Compound; Functional; BV [V]; Electron drift speed at breakdown [10⁷ cm/s]; Hole impact-ionization threshold Eth [eV]
20 µm of 3C-C, doped to 2.8e16 cm⁻³; Quantum ESPRESSO (PBE); 642; 1.65; 6.30